PBE gives PdPt3Ge4 (space group Pm) a mean density of states in a window of roughly ±0.2 eV centred on E_F of 0.271 states/eV per atom.

PBEsol predicts that SiPd (space group I-4m2) has a mean density of states in a window of roughly ±0.2 eV centred on E_F of 0.540 states/eV per atom.

PBE+D3(BJ) gives SnTiTe₄ (space group P3m1) a mean density of states in a window of roughly ±0.2 eV centred on E_F of 0.572 states/eV per atom.

PBE gives Pt₃Co₃FeMn (space group R3̄m) a mean density of states in a window of roughly ±0.2 eV centred on E_F of 1.001 states/eV per atom, a spin polarization near the Fermi level of -40.86 % and a largest single-site spin moment (m_max) of 3.074 μ_B.